First-principles data

Task: estimate the r²SCAN result for tetragonal SrZn2Sn2 (I4/mmm).
Answer: imaginary dielectric function ε2 (interband only) at 3 eV 21 and imaginary dielectric function ε2 (interband only) at 5 eV 4.7

Task: estimate the r²SCAN result for tetragonal La5Ni2As (I4/mcm).
Answer: imaginary dielectric function ε2 (interband only) at 0.5 eV 91, imaginary dielectric function ε2 (interband only) at 0.75 eV 68, imaginary dielectric function ε2 (interband only) at 1 eV 46, imaginary dielectric function ε2 (interband only) at 1.25 eV 31, imaginary dielectric function ε2 (interband only) at 1.5 eV 18 and imaginary dielectric function ε2 (interband only) at 2 eV 17

Q: What does r2SCAN shifted to the HSE06 gap give for rhombohedral NaAgF6 (R-3)?
A: The direct optical absorption onset E_onset at 1 μm⁻¹ is 3.73 eV, the theoretical absorption onset energy minus bandgap is 0.05 eV, the direct optical absorption onset E_onset at 10 μm⁻¹ is 3.93 eV, the 589 nm absorption coefficient due to k-conserving transitions is 0.00 per μm and the ideal PCE at 0.5 μm absorber thickness (direct transitions only) is 0.5 %.

Task: estimate the r²SCAN result for orthorhombic YNi2Sn (Pmma).
Answer: DOS at EF with SOC 0.59 per eV per atom